First-principles data

Task: estimate the r²SCAN result for DyAl [Pbcm].
Answer: colour CIELAB (L*) 79, colour CIELAB (a*) 0.00, colour CIELAB (b*) 4 and colour CIELAB (C*) 5

Q: What does r²SCAN give for BaMg4Ga4 [P42/nmc]?
A: The density is 4.05 g/cm³.

Q: What does r²SCAN give for Na2AgRuF8 [Cmmm]?
A: The hole mass (along c) is 0.38 m_e.

Q: What does r²SCAN give for LaY2Ag6 [P6/mmm]?
A: The interband ε2 (0.5 eV) is 70, the interband ε2 (0.75 eV) is 43, the interband ε2 (1 eV) is 40, the interband ε2 (1.25 eV) is 28, the interband ε2 (1.5 eV) is 23 and the interband ε2 (2 eV) is 8.8.

Q: What does r²SCAN give for AuZr2C [No. 63]?
A: The states at the Fermi level is 0.61 per eV per atom.

Task: estimate the r²SCAN result for Heusler InNi2U.
Answer: absorption of a small sphere in water (400 to 700 nm) 19 μm²/μm³ and absorption of a small sphere in water (700 to 1350 nm) 6.2 μm²/μm³

Task: estimate the r²SCAN+U result for Mn3SnP4O16 [No. 6].
Answer: calculated band gap 0.2 eV

Q: What does r²SCAN give for Rb2SiP4O13 [No. 2]?
A: The elastic constant (C11) is 129 GPa, the elastic constant (C12) is 25.1 GPa, the elastic constant (C13) is 18.8 GPa, the elastic constant (C22) is 94.8 GPa, the elastic constant (C23) is 6.3 GPa and the elastic constant (C33) is 47.3 GPa.

Q: What does r²SCAN give for Rh2MgY [No. 123]?
A: The interband ε2 (3 eV) is 9.8 and the interband ε2 (5 eV) is 11.

Task: estimate the r²SCAN result for DyNi2B2 [C2/c] (remark: metallic, and in good metals electrons carry most of the heat).
Answer: electronic thermal conductivity by Wiedemann Franz at 300 K (PBEsol) 17 W/(m K), bulk over shear modulus 2.39, longitudinal sound speed 5.71 km/s, transverse sound speed 2.96 km/s, mean sound speed 3.31 km/s, Debye temperature 431 K and minimum lattice thermal conductivity 1.2 W/(m K)

Q: What does r²SCAN give for AuGaO2 [R-3m]?
A: The electron density of states mass is 0.42 m_e, the effective density of conduction states at 300 K is 6.7e+18 per cm³, the distance to the next conduction band is 4.08 eV, the hole mass is 0.46 m_e, the hole density of states mass is 2.1 m_e and the effective density of valence states at 300 K is 7.6e+19 per cm³.

Q: What does r²SCAN give for Ca2Ir2InGe3 [Cm]?
A: The volume is 20 Å³/atom.

Task: estimate the r²SCAN result for In3TiHf4 [No. 123].
Answer: plasma frequency 3.91 eV, rms Fermi velocity 3.63 ×10⁵ m/s, resistivity times mean free path 13.3 ×10⁻¹⁶ Ω m², lowest plasma frequency 2.24 eV, highest plasma frequency 4.53 eV and resistivity times mean free path along best axis 10.3 ×10⁻¹⁶ Ω m²

Q: What does r²SCAN give for SnZn4Ca2Ge3 [No. 115]?
A: The states at the Fermi level per eV per atom of its element (Ca 3d) is 0.10, the states at the Fermi level per eV per atom of its element (Zn 3d) is 0.008, the states at the Fermi level per eV per atom of its element (Sn 5s) is 0.036, the states at the Fermi level per eV per atom of its element (Sn 5p) is 0.24, the states at the Fermi level per eV per atom of its element (Ge 4s) is 0.020 and the states at the Fermi level per eV per atom of its element (Ge 4p) is 0.23.

Task: estimate the r²SCAN+U+rVV10 result for RbVBr3 [P63/mmc].
Answer: mean electron mass 4.80 m_e

Q: What does r²SCAN give for Sc3TiP4 [Cmmm]?
A: The electrons per atom (filled shells, Sc 3d) is 1.9, the electrons per atom (filled shells, Ti 3d) is 2.8, the band centre from the Fermi level (filled shells, Ti 3d) is -2.90 eV, the electrons per atom (filled shells, P 3p) is 4.0 and the band centre from the Fermi level (filled shells, P 3p) is -3.27 eV.